DFT results

Crystal; Functional; Result
boron dopant replacing silicon at film site 11, next to 5 Ti and 3 Si atoms, in sample 4 of an amorphous Ti₀.₃₃Si₀.₆₇ contact to silicon; PET-MAD (a learned potential, unrelaxed); segregation energy from the bulk -0.938 eV
single C jump along O-Si-O (central Si in the +4 oxidation state) at the SiO₂-on-Si(001) interface (model A, site no. 28, Si-O-Si bond angles 148° and 148°); HSE06 (CP2K, on a learned potential's structure); "energy change in the hop -0.809 eV; migration barrier 2.06 eV"
Si⁴⁺–(NH)_O–Si⁴⁺ hop of O in a-SiO₂ (model G, across no. 21, θ(Si–O–Si) = 130°); DFT-HSE06; "formation energy relative to the atom in crystalline Si 2.58 eV; migration barrier 1.36 eV"
H₃Si–PH₂ bond insertion by AlF; CCSD(T) at the basis limit; "binding energy of the complex 9.19 kJ/mol; insertion barrier 104.86 kJ/mol; reaction energy -82.53 kJ/mol"
a Σ3(112) grain boundary in Mo with C in hole 1 and S for its roomy atom, in a 3-fold cell; PET-MAD (a learned potential); "segregation energy per defect -0.834 eV; boundary energy -0.146 J/m²; excess volume 0.577 Å"
Ga jump along O-Sc-O, with Sc replacing Si⁴⁺, at the thick Si(001)/SiO₂ interface, model C (around site 2, ∠Si-O-Si = 129° and 114°); PET-MAD (a learned potential); "energy change in the hop 0.110 eV; migration barrier 0.447 eV"
C-doped Ir Σ3(111) grain boundary (interstitial site 1, 3-fold supercell); PET-MAD (a learned potential); "segregation energy per defect 0.144 eV; boundary energy 0.197 J/m²; excess volume 0.313 Å"
a-Ti₀.₅₀Si₀.₅₀/Si (contact sample 10, dopant: Sb_Si, plane 2, site 2, NN: 4 Si); r²SCAN (VASP, relaxed, force limit: 0.01, spin orbit: False); "segregation energy from the bulk -0.626 eV; shift of the electron barrier -0.244 eV; volume added by the dopant 7.74 Å³"
In_Si in the film at the a-Ti₀.₅₀Si₀.₅₀/Si interface (wide sample 4, site 1, coordination: 2 Ti, 4 Si); PET-MAD (a learned potential, unrelaxed); segregation energy from the bulk 0.0773 eV
Al hopping along O-Si⁴⁺-O at a Si(110)/SiO2 interface, model E (around 25: Si-O-Si 157° and 138°) at +1.5% strain with charge +1; DFT-HSE06; "formation energy relative to the atom in crystalline Si and a host with the same charge 0.826 eV; energy change in the hop -0.124 eV"
oxygen adsorbed on a single atomic layer of tungsten on molybdenum (110); r²SCAN (VASP, four layers); "O adsorption energy at 1/4 ML -4.26 eV; change in work function at 1/4 ML -0.15 eV; upright O vibration at 1/4 ML 518 cm⁻¹"
a Σ5(310) grain boundary in W with Si for its tight atom; DFT-r2SCAN; "segregation energy per defect -0.0260 eV; excess volume 1.14 Å; specific resistance 2.020 fΩ m²"
Σ7(123) grain boundary of Mo with one B atom added in cavity no. 1; PET-MAD (a learned potential); "segregation energy per defect -2.39 eV; boundary energy -0.315 J/m²; excess volume 0.412 Å"
N hopping along Si⁰-Si²⁺-O at a Si(001)/SiO2 interface, model B (entry 30: Si-Si 2.37 Å, Si-O-Si 143°) at -2.0% strain; DFT-HSE06; "energy change in the hop 4.41 eV; migration barrier 5.04 eV"
(101̄2) grain boundary in ruthenium with interstitial carbon at both site 2 and site 3; PET-MAD (a learned potential); "segregation energy per defect -0.469 eV; boundary energy -0.136 J/m²; excess volume 0.770 Å"
C for Si in the film (site 6, with 4 Ti, 1 Ge and 1 Si as neighbours) at a contact of amorphous Ti0.50(Si,Ge)0.50 on Si0.5Ge0.5, sample 12; r²SCAN (VASP, relaxed, cutoff ev: 400); "segregation energy from the bulk -0.752 eV; shift of the electron barrier -0.0468 eV; volume added by the dopant -11.2 Å³"
(202̄3) ruthenium grain boundary decorated with an interstitial S atom in void 3 and a substitutional O atom on the dilated lattice site; PET-MAD (a learned potential); "segregation energy per defect -1.21 eV; boundary energy 0.236 J/m²; excess volume 0.998 Å"
Σ5(310) boundary in copper with C occupying interstice 2 and S replacing the tightly packed host atom; PET-MAD (a learned potential); "segregation energy per defect -0.575 eV; excess volume 1.35 Å"
the insertion of B(OH) into H3Si-GeH3; CCSD(T) at the basis limit; "insertion barrier 65.11 kJ/mol; reaction energy -166.75 kJ/mol; singlet-triplet gap of the attacker 299.75 kJ/mol"
substitutional As on Si site 3 (2 Ti, 2 Ge and 2 Si neighbors) in plane 1 of the amorphous Ti₀.₃₃(Si,Ge)0.67/Si₀.₅Ge₀.₅ interface (sample 4); r²SCAN (VASP, relaxed, k points: 4); "segregation energy from the bulk -0.554 eV; shift of the electron barrier -0.0653 eV; volume added by the dopant 1.82 Å³"
O2 on Rh(111), bare; the mean of r²SCAN and BEEF-vdW; "O2 dissociation barrier 0.00 eV; O2 dissociative adsorption energy -3.86 eV; work function before O2 arrives 5.24 eV"
P for Si in plane 3 (site 3, with 4 Si as neighbours) at a contact of amorphous Co0.50Si0.50 on Si, sample 2; a tunnelling model on r²SCAN (VASP, relaxed); log10 of the contact resistivity in Ω cm² -9.38
a-Ti₀.₃₃Si₀.₆₇/Si (contact sample 3, dopant: Se_Si, plane 2, site 1, NN: 4 Si); a tunnelling model on r²SCAN (our DFT code, unrelaxed); log10 of the contact resistivity in Ω cm² -9.47
O on Nb(110) under -2% strain; PET-MAD (a learned potential); "O adsorption energy at 1/4 ML -5.74 eV; O adsorption energy from 1/4 to 1/2 ML -5.48 eV; O adsorption energy from 1/2 to 1 ML -4.98 eV; upright O vibration at 1/4 ML 486 cm⁻¹"